[HSE03] Ni3Pt4Cu (space group No. 123): calculated band gap = 0.00 eV